With DFT (PBEsol), we obtain for Fe2TbCaSi4 (space group Pm) a bulk modulus B of 125 GPa.
With r2SCAN meta-GGA, we obtain for Fe4PrAs12 (space group Im-3) a bulk modulus B of 122 GPa.